Al8C2S5O3 (P1) by MACE-MPA-0 (machine-learned potential) (remark: doubtful: the cell and its end members may not have kept one structure) → mixing energy relative to Al₄CO₄ and Al₄CS₄ in the Cmc21 structure 78.64 meV atom⁻¹
Al₈C₂S₇O (Cm, no. 8) by MACE-MPA-0 (machine-learned potential) (remark: doubtful: the cell and its end members may not have kept one structure) → mixing energy relative to Al₄CO₄ and Al₄CS₄ in the Cmc21 structure 73.79 meV atom⁻¹